Simulation summary

Compound, Symmetry, Functional, Rigidity modulus [GPa], E-modulus [GPa]
tetragonal CrSnAsO6, P4_2nm, r2SCAN+U, 120, 306
Ca2Cd15Al2Si6O32, P-1, r2SCAN, 38, 103